Computed values

DFT (r2SCAN) gives hexagonal Gd₂O₃ [P3̄m1, No. 164] a magnetic moment per atom of 0.00 Bohr magnetons per atom.